DFT results

formula	space group	functional	result
L21 InPt2Sc	-	r2SCAN	magnetic moment 0.00 μB/atom
AlAu6Mo2C	Pmm2	r2SCAN	formation energy -0.04 eV/atom